Simulation summary

crystal  space group  case  method  remark  result
amorphous SiO$_2$ with a surface OH concentration of 4.1 × 10¹⁴ cm⁻²  -  etch step (*O)3SiCl + HF(g) → (*O)2SiClF + *OH (HF breaking the Si-O back bond), surface Si with pre-reaction bonds to O of 1.61, 1.63 and 1.64 Å and to Cl of 2.01 Å, of which the 1.64 Å one breaks, lateral cell area 1.45 nm²  transition-state theory on r2SCAN+rVV10  this method missed its lab check on barriers; one patch of a glass that a learned potential made; one site of one small amorphous model; the surface is metastable, as it has a lower form  log10 of the elementary-step rate per free surface site in s⁻¹ from the gas at p = 1 Torr and T = 250 °C -3.6; log10 of the elementary-step rate per free surface site in s⁻¹ from the gas at p = 1 Torr and T = 600 °C -1.1; log₁₀ of the surface reaction rate constant k (s⁻¹) from the adsorbed state at 25 °C -8.8; log₁₀ of the surface reaction rate constant k (s⁻¹) from the adsorbed state at 250 °C 0.2; log₁₀ of the surface reaction rate constant k (s⁻¹) from the adsorbed state at 600 °C 5.0
a-InGaZnO (In:Ga:Zn = 2:1:3)  -  In atom (bonded to 6 O; 3.96 Å from the defect) at interstitial H (charge +1; as a hydroxyl; nearest metals Zn at 2.5 Å, Zn at 2.5 Å, In at 2.7 Å, Zn at 2.7 Å and In at 3.0 Å)  DFT-r2SCAN  not checked against measurements; a learned potential made the glass; without the cell's charged background, about 0.2 eV higher per unit of positive charge; with the core hole its sign may differ  In 1s binding energy shift without final-state effects, relative to the In average in the defect-free film 0.25 eV; initial-state contribution to the In 1s binding energy shift, referenced to the same atom with no defect present -0.02 eV
cobalt  Fm$\bar{3}$m, No. 225  substitutional Mn atom (MnCo), supercell with 108 lattice sites  DFT-r2SCAN  -  Bader charge on Mn 0.49 e; minimum Mn-Co distance 2.53 Å; distance of the manganese atom from its nominal lattice position 0.00 Å; coordination number of Mn 12; V$_{rel}$ 2.7 Å3; isotropic elastic dipole P$_{iso}$ 3.6 eV
the gas-phase dissociative electron attachment e⁻ + n-C6H14 → CH3CH2CHCH2CH2CH3 + H⁻  -  parent molecule: hexane  PBE0-D3(BJ)//ωB97X-D3(BJ)  not checked against measurements  thermochemical threshold at 0 K 3.42 eV